First-principles data

Compound  System  Method  Remark  Band position (harmonic approximation) [cm^-1]
amorphous SiO2 slab bearing 4.1 OH per square nanometer of surface  band of the Si-O stretch of OH bonded to Si (mixed with the bend of OH bonded to Si; motion of the slab's own bonds; the higher in wavenumber of 2 such; one mode per cell) at the reacting site before the step O-H* + O-SiH3* → (O)2SiH2* + H2 (earlier: SiH3(NiPr2) binds at O-H and loses NiPr2 as HNiPr2), A_cell = 1.5 nm²  rev-vdW-DF2  such values missed their lab check in r2SCAN+rVV10; one small patch, and a learned potential made the glass  1033